DFT results

We ran MACE-MPA-0 (machine-learned potential) on Ba2RuPbS6 in P4/mmm (at 3 GPa) and found that its volume is 25 Å³/atom.
When MoCo2PtSi5 in Cm is calculated with r2SCAN, the volume is 14 Å³/atom.
We ran SevenNet-l3i5 (machine-learned potential) on Ag2Li2RhO4 in C2/m and found that its volume is 12 Å³/atom.
We ran HSE06 on HfZrAg8 in C2/m (+1.2% uniaxial strain along [100]) and found that its volume is 18 Å³/atom.
When V5WRu4 in P4/mmm is calculated with MACE-MPA-0 (machine-learned potential), the volume is 14 Å³/atom.
When Ca2MgMoO6 in C2/m is calculated with PET-OMat-S (machine-learned potential), the volume is 12 Å³/atom.
We ran vdW-DF2 on MgIn2O4 in Cmce and found that its volume is 14 Å³/atom.
We ran PET-MAD-S 1.6 (machine-learned potential) on W3TiC2Ge2 in P3m1 and found that its volume is 13 Å³/atom.
When In3AlNP3 in P3m1 is calculated with HSE06, the volume is 22 Å³/atom.
When IrAuS4 in P2/m (+0.75% biaxial strain in the (001) plane) is calculated with r2SCAN, the volume is 19 Å³/atom.
When PtPdHgIn in Pmmm (at 8 GPa) is calculated with PBEsol, the volume is 16 Å³/atom.
We ran PBEsol on Co3Pb2Al in I4/mmm and found that its volume is 15 Å³/atom.
When Ga5P3As2 in C2 (-2% biaxial strain in the (010) plane) is calculated with PBEsol, the volume is 21 Å³/atom.
When Zn4N in Pm-3m is calculated with PBEsol, the volume is 14 Å³/atom.
We ran r2SCAN on Ti3Ge in Pm-3n and found that its volume is 16 Å³/atom.
When SrAg4Zn in P-6m2 (+1% biaxial strain in the (0001) plane) is calculated with rMS-RPBEl, the volume is 22 Å³/atom.